First-principles data

According to r2SCAN, IrAgCa2O6 in P1 has a bulk over shear modulus of 2.90, a longitudinal sound speed of 4.84 km/s, a transverse sound speed of 2.35 km/s, a mean sound speed of 2.64 km/s, a Debye temperature of 335 K and a minimum lattice thermal conductivity of 0.96 W/(m K).
At the r2SCAN+rVV10 level, Y5Si2Sb2 in Cmce (remark: metallic, and in good metals electrons carry most of the heat) shows a bulk over shear modulus of 1.66, a longitudinal sound speed of 4.69 km/s, a transverse sound speed of 2.71 km/s, a mean sound speed of 3.01 km/s, a Debye temperature of 303 K and a minimum lattice thermal conductivity of 0.64 W/(m K).
At the r2SCAN level, Ba2Pt6SiAs in R-3m (remark: metallic, and in good metals electrons carry most of the heat) shows a bulk over shear modulus of 3.69, a longitudinal sound speed of 3.71 km/s, a transverse sound speed of 1.66 km/s, a mean sound speed of 1.87 km/s, a Debye temperature of 201 K and a minimum lattice thermal conductivity of 0.51 W/(m K).
At the r2SCAN level, IrCoLa in C2/m (remark: metallic, and in good metals electrons carry most of the heat) shows a bulk over shear modulus of 3.35, a longitudinal sound speed of 3.89 km/s, a transverse sound speed of 1.80 km/s, a mean sound speed of 2.02 km/s, a Debye temperature of 229 K and a minimum lattice thermal conductivity of 0.60 W/(m K).
According to r2SCAN, In3PtBa in P4/nmm (remark: metallic, and in good metals electrons carry most of the heat) has a bulk over shear modulus of 3.37, a longitudinal sound speed of 3.15 km/s, a transverse sound speed of 1.45 km/s, a mean sound speed of 1.64 km/s, a Debye temperature of 163 K and a minimum lattice thermal conductivity of 0.37 W/(m K).
At the r2SCAN level, Ga2PdRhSr in P4/nmm (remark: metallic, and in good metals electrons carry most of the heat) shows a bulk over shear modulus of 5.25, a longitudinal sound speed of 4.05 km/s, a transverse sound speed of 1.58 km/s, a mean sound speed of 1.79 km/s, a Debye temperature of 198 K and a minimum lattice thermal conductivity of 0.56 W/(m K).
According to r2SCAN, Au4Hf in Pnma (remark: metallic, and in good metals electrons carry most of the heat) has a bulk over shear modulus of 3.50, a longitudinal sound speed of 3.54 km/s, a transverse sound speed of 1.61 km/s, a mean sound speed of 1.81 km/s, a Debye temperature of 207 K and a minimum lattice thermal conductivity of 0.55 W/(m K).
At the r2SCAN level, CuPdNbTi in P4mm (remark: metallic, and in good metals electrons carry most of the heat) shows a bulk over shear modulus of 2.97, a longitudinal sound speed of 5.48 km/s, a transverse sound speed of 2.64 km/s, a mean sound speed of 2.97 km/s, a Debye temperature of 356 K and a minimum lattice thermal conductivity of 0.97 W/(m K).
At the r2SCAN level, Ca8Mg2Ga in C2/m (remark: metallic, and in good metals electrons carry most of the heat) shows a bulk over shear modulus of 2.13, a longitudinal sound speed of 4.42 km/s, a transverse sound speed of 2.37 km/s, a mean sound speed of 2.65 km/s, a Debye temperature of 241 K and a minimum lattice thermal conductivity of 0.47 W/(m K).
According to r2SCAN+U, AlFeTeO6 in P-31c has a bulk over shear modulus of 1.77, a longitudinal sound speed of 7.81 km/s, a transverse sound speed of 4.43 km/s, a mean sound speed of 4.93 km/s, a Debye temperature of 676 K and a minimum lattice thermal conductivity of 2.0 W/(m K).
According to r2SCAN, Ni2BaSb2 in C2/m (remark: metallic, and in good metals electrons carry most of the heat) has a bulk over shear modulus of 2.11, a longitudinal sound speed of 3.50 km/s, a transverse sound speed of 1.88 km/s, a mean sound speed of 2.10 km/s, a Debye temperature of 219 K and a minimum lattice thermal conductivity of 0.50 W/(m K).
According to r2SCAN, Rh3MgSr4O12 in Im-3m (remark: metallic, and in good metals electrons carry most of the heat) has a bulk over shear modulus of 2.03, a longitudinal sound speed of 6.50 km/s, a transverse sound speed of 3.55 km/s, a mean sound speed of 3.95 km/s, a Debye temperature of 511 K and a minimum lattice thermal conductivity of 1.4 W/(m K).
According to r2SCAN, CuLi3B3O7 in P-1 has a bulk over shear modulus of 1.87, a longitudinal sound speed of 6.14 km/s, a transverse sound speed of 3.43 km/s, a mean sound speed of 3.82 km/s, a Debye temperature of 534 K and a minimum lattice thermal conductivity of 1.6 W/(m K).
At the r2SCAN+rVV10 level, Bi2Ba5OSe in P4/mmm shows a bulk over shear modulus of 1.70, a longitudinal sound speed of 3.32 km/s, a transverse sound speed of 1.91 km/s, a mean sound speed of 2.12 km/s, a Debye temperature of 189 K and a minimum lattice thermal conductivity of 0.36 W/(m K).
According to r2SCAN, PdRhSr2Ba6 in Fm-3m (remark: metallic, and in good metals electrons carry most of the heat) has a bulk over shear modulus of 1.61, a longitudinal sound speed of 2.62 km/s, a transverse sound speed of 1.53 km/s, a mean sound speed of 1.69 km/s, a Debye temperature of 136 K and a minimum lattice thermal conductivity of 0.23 W/(m K).
According to r2SCAN, FeMnSc in Imma (remark: metallic, and in good metals electrons carry most of the heat) has a bulk over shear modulus of 1.53, a longitudinal sound speed of 5.02 km/s, a transverse sound speed of 2.97 km/s, a mean sound speed of 3.29 km/s, a Debye temperature of 392 K and a minimum lattice thermal conductivity of 0.98 W/(m K).
At the r2SCAN level, NbW3Mo2 in Imma (remark: metallic, and in good metals electrons carry most of the heat) shows a bulk over shear modulus of 2.16, a longitudinal sound speed of 5.60 km/s, a transverse sound speed of 3.00 km/s, a mean sound speed of 3.35 km/s, a Debye temperature of 395 K and a minimum lattice thermal conductivity of 1.0 W/(m K).
According to r2SCAN, Zr2TiN3 in I4/mmm (remark: metallic, and in good metals electrons carry most of the heat) has a bulk over shear modulus of 1.62, a longitudinal sound speed of 8.47 km/s, a transverse sound speed of 4.92 km/s, a mean sound speed of 5.46 km/s, a Debye temperature of 724 K and a minimum lattice thermal conductivity of 2.0 W/(m K).
At the r2SCAN level, Ni2PdSb in Pmmn (remark: metallic, and in good metals electrons carry most of the heat) shows a bulk over shear modulus of 4.97, a longitudinal sound speed of 4.63 km/s, a transverse sound speed of 1.84 km/s, a mean sound speed of 2.09 km/s, a Debye temperature of 259 K and a minimum lattice thermal conductivity of 0.80 W/(m K).
At the r2SCAN level, Zn3Ni4Ti2 in C2/m (remark: metallic, and in good metals electrons carry most of the heat) shows a bulk over shear modulus of 2.80, a longitudinal sound speed of 5.59 km/s, a transverse sound speed of 2.75 km/s, a mean sound speed of 3.09 km/s, a Debye temperature of 397 K and a minimum lattice thermal conductivity of 1.2 W/(m K).
At the r2SCAN level, LaRuIrGe2 in I-4m2 (remark: metallic, and in good metals electrons carry most of the heat) shows a bulk over shear modulus of 1.69, a longitudinal sound speed of 4.85 km/s, a transverse sound speed of 2.79 km/s, a mean sound speed of 3.10 km/s, a Debye temperature of 348 K and a minimum lattice thermal conductivity of 0.82 W/(m K).
According to r2SCAN, Lu2Si2O7 in P4_32_12 has a bulk over shear modulus of 2.08, a longitudinal sound speed of 6.46 km/s, a transverse sound speed of 3.50 km/s, a mean sound speed of 3.90 km/s, a Debye temperature of 512 K and a minimum lattice thermal conductivity of 1.5 W/(m K).
According to r2SCAN, Y4Se3S in Cmmm (remark: metallic, and in good metals electrons carry most of the heat) has a bulk over shear modulus of 2.11, a longitudinal sound speed of 4.98 km/s, a transverse sound speed of 2.68 km/s, a mean sound speed of 2.99 km/s, a Debye temperature of 312 K and a minimum lattice thermal conductivity of 0.71 W/(m K).
According to r2SCAN+rVV10, Sn2SrBa2Sb4 in C2/m (remark: metallic, and in good metals electrons carry most of the heat) has a bulk over shear modulus of 2.24, a longitudinal sound speed of 2.87 km/s, a transverse sound speed of 1.52 km/s, a mean sound speed of 1.70 km/s, a Debye temperature of 154 K and a minimum lattice thermal conductivity of 0.31 W/(m K).
According to r2SCAN+U+rVV10, C4H6MnO5 in Pna21 has a bulk over shear modulus of 3.06, a longitudinal sound speed of 4.71 km/s, a transverse sound speed of 2.25 km/s, a mean sound speed of 2.53 km/s, a Debye temperature of 352 K and a minimum lattice thermal conductivity of 1.1 W/(m K).
At the r2SCAN level, Sr3Ge2 in P4/mbm (remark: metallic, and in good metals electrons carry most of the heat) shows a bulk over shear modulus of 2.00, a longitudinal sound speed of 3.60 km/s, a transverse sound speed of 1.97 km/s, a mean sound speed of 2.20 km/s, a Debye temperature of 205 K and a minimum lattice thermal conductivity of 0.41 W/(m K).
At the r2SCAN level, MgHfNi2Bi2 in I-42d shows a bulk over shear modulus of 1.71, a longitudinal sound speed of 4.14 km/s, a transverse sound speed of 2.37 km/s, a mean sound speed of 2.63 km/s, a Debye temperature of 289 K and a minimum lattice thermal conductivity of 0.67 W/(m K).
At the r2SCAN level, Sc3Au2Ga4 in C2/m (remark: metallic, and in good metals electrons carry most of the heat) shows a bulk over shear modulus of 1.86, a longitudinal sound speed of 4.61 km/s, a transverse sound speed of 2.58 km/s, a mean sound speed of 2.87 km/s, a Debye temperature of 325 K and a minimum lattice thermal conductivity of 0.79 W/(m K).
At the r2SCAN level, GaNi3Ca2 in P6_3/mmc (remark: metallic, and in good metals electrons carry most of the heat) shows a bulk over shear modulus of 2.35, a longitudinal sound speed of 5.00 km/s, a transverse sound speed of 2.60 km/s, a mean sound speed of 2.91 km/s, a Debye temperature of 344 K and a minimum lattice thermal conductivity of 0.89 W/(m K).
According to r2SCAN, Ca4Ag3Ga in Pmm2 (remark: metallic, and in good metals electrons carry most of the heat) has a bulk over shear modulus of 2.44, a longitudinal sound speed of 3.67 km/s, a transverse sound speed of 1.89 km/s, a mean sound speed of 2.11 km/s, a Debye temperature of 211 K and a minimum lattice thermal conductivity of 0.47 W/(m K).
According to r2SCAN, Ti2S3 in C2/m has a bulk over shear modulus of 1.38, a longitudinal sound speed of 6.78 km/s, a transverse sound speed of 4.11 km/s, a mean sound speed of 4.54 km/s, a Debye temperature of 521 K and a minimum lattice thermal conductivity of 1.2 W/(m K).
At the r2SCAN level, BaCF in C2/m shows a bulk over shear modulus of 3.59, a longitudinal sound speed of 3.89 km/s, a transverse sound speed of 1.75 km/s, a mean sound speed of 1.98 km/s, a Debye temperature of 212 K and a minimum lattice thermal conductivity of 0.53 W/(m K).